With ωB97X-D3(BJ), we obtain for gaseous Mo(EtCp)(CO)2(NO)⁺ (doublet, cation of: dicarbonyl(ethylcyclopentadienyl)(nitrosyl)molybdenum) a Hirshfeld-integrated spin density on each CO fragment of 0.14 and a Hirshfeld spin population on the nitrosyl ligand of -0.21.